Calculated properties

Formula & Space group & Functional & Mean atomic volume [Å³ per atom] \\
\hline
MgPt5 & Cmmm & HISS & 14.9 \\